Computed values

## BHOC(CH3)(CHC(CH3)(O)) adsorbed on the Ir(111) surface
rev-vdW-DF2 results
remark: some starts fell apart, so it may be short-lived
longest C-C bond length in the adsorbate: 1.55 Å